DFT results

## monoclinic Al4SeS5 (C2)
HSE results
net moment: 0.00 μB per atom

## MnGa2S4 (I-4)
HSE results
birefringence at 193 nm on HSE06's bands: 0.096
refractive index at 193 nm on HSE06's bands: 2.65

## Ga2PSe (P63mc)
GLLB-SC results
calculated excess of the least direct gap over the band gap in GLLB-SC: 0.00 eV

## hexagonal Y3InN2 (P6_3/mmc)
phonons alone in r2SCAN, at 300 K results
mean free path of electrons at 300 K in r2SCAN, with any correction for spin-orbit coupling: 6.3 nm
phonon-limited resistivity at 300 K: 34.90 μΩ cm

## tetragonal Sn5O8 (P4_2/m)
r²SCAN results
density: 6.42 g/cm³
cohesive energy: 4.68 eV/atom

## tetragonal Be5Te4S (I-4)
HSE results
calculated band gap: 2.77 eV

## hexagonal Mg2WMoN4 (10-10) (P-6m2)
r²SCAN results
remark: may be polar
surface energy: 2.71 J/m²

## tetragonal SrCuPF (P4/nmm)
r2SCAN+rVV10 results
ratio of the second-greatest to the greatest of the three principal plasma energies: 1
share of sunlight that a flat surface absorbs: 66 %
transmittance of daylight through a film 10 nm thick: 41 %
plasmonic quality −ε1/ε2 at 1064 nm: 0.00
reflectance at 1064 nm: 25 %
contrast of the reflectance between polarisations at 1064 nm: 30 points